Computed values

## surface-hydroxylated α-Al2O3(0001) with bridge-bonded OH at an areal density of 15.3 nm⁻², band of the O-H stretch of hydrogen-bonded OH bonded to two Al and Hf (the lower in wavenumber of 2 such; one mode per cell) at the reacting site after the step O-H* + Hf(OMe)4 → O-Hf(OMe)3* + MeOH, 1.4 nm² cell
PBEsol results
remark: such values missed their lab check in r2SCAN+rVV10; the product may have lower forms
harmonic vibrational frequency: 3449 cm⁻¹

## pristine monoclinic ZrO2(-111), Cl atom (bonded to 2 Zr of the surface) of reacted WCl6 (split into Cl5W (on O and Zr) and Cl (on Zr)), coverage 0.75 per nm²
r2SCAN ΔSCF on r2SCAN+rVV10 geometries results
remark: its lab check passed, but had no case like this; other products may be lower
binding energy Eb of the chlorine 2p3/2 level with respect to the vacuum level of the surface without adsorbates (calibrated to one measured line): 203.05 eV

## hexagonal HfB2 (space group P6/mmm, #191), Sn atom occupying a B lattice site, rich limits set by the pure elements or spontaneous vacancies, ignoring other compounds
optB86b-vdW on r2SCAN geometries results
remark: not checked against measurements; may not be converged with the cell's size
dissolution energy of Sn from bulk Sn (Hf-rich): 6.37 eV
dissolution energy of Sn from bulk Sn (B-rich): 7.93 eV

## gas-phase pre-insertion complex of CoCl2 and SiF2 leading to Co(SiClF2)Cl, quartet
ωB97X-D3(BJ) results
r(Co–Cl) of the scissile bond: 2.24 Å
Mayer bond order (MBO) of the Co–Cl bond cleaved during the reaction: 0.70
r_Co–Si (bond formed during the reaction): 3.07 Å
Co–Si Mayer BO (bond made in the reaction): 0.04
r_Si–Cl (bond formed during the reaction): 2.48 Å
Si–Cl Mayer BO (bond made in the reaction): 0.49

## Si(SiH3)F2-H + H2O (aqueous Si–H cleavage, NH3-assisted, Si cluster model), 3 further explicit waters, etchant at 1 mol/L, associative path
r2SCAN-D4/SMD//B3LYP-D4 results
remark: this method missed its lab check; the change with temperature is unreliable
log10 of the Eyring rate constant per bond (s⁻¹) at 80 °C and 1 M etchant: 7.0

## breaking of the silicon–silicon bond in SiH3-SiH3 (a molecular model of silicon) by the HF2⁻ ion in water, 2 further explicit waters, etchant at 1 mol/L, associative path
PBE0-D3(BJ)/SMD//B3LYP-D4 results
remark: this method missed its lab check; no saddle was found, so a constrained structure stands in for it
Gibbs free energy ΔG at 25 °C of the second transition state, in which the Si–Si bond breaks, referenced to infinitely separated reactants: 99.9 kJ mol⁻¹

## amorphous ternary oxide containing indium and zinc in a mole ratio of 1 to 2, Zn atom (bonded to 4 O; 2.95 Å from the defect) at an O vacancy (charge +2; the missing O was bonded to 1 In and 3 Zn; nearest metals Zn at 2.3 Å, In at 2.4 Å, Zn at 2.8 Å, Zn at 2.9 Å and Zn at 3.0 Å)
r2SCAN results
remark: not checked against measurements; a learned potential made the glass; without the cell's charged background, about 0.2 eV higher per unit of positive charge; with the core hole its sign may differ
initial-state zinc 1s core-electron binding energy minus its mean value in the film without defects: 0.28 eV
initial-state contribution to the Zn 1s binding energy shift, referenced to the same atom with no defect present: -0.01 eV

## interstitial H in amorphous In-Ga-Zn-O with an In:Ga:Zn atomic ratio of 2:1:2, 161-atom sample no. 2
HSE06 (relaxed in HSE06) + transition-state theory with r2SCAN prefactors results
remark: a learned potential made the glass; the activation energy is too high, to judge by measurements
log D (base 10, D in cm²/s) for the +1 charge state at 100 °C: -20.4
log D (base 10, D in cm²/s) for the +1 charge state at 200 °C: -16.2
log D (base 10, D in cm²/s) for the +1 charge state at 300 °C: -13.5
log D (base 10, D in cm²/s) for the +1 charge state at 400 °C: -11.6